| Formula | Symmetry | System | Functional | Remark | Result |
|---|---|---|---|---|---|
| TaTi4CN4 | P3m1 | - | AM05 | doubtful: the run may have ended in a false, metastable or unconverged electronic or spin state | density of states within about 0.2 eV of the Fermi level 0.837 states/eV per atom; spin polarisation near the Fermi level 5.41 %; largest spin moment on one atom 0.126 μB |
| Sn3SiGe4 | Amm2 | -0.5% biaxial strain in the (100) plane | r²SCAN-L | - | density of states within about 0.2 eV of the Fermi level 0.053 states/eV per atom |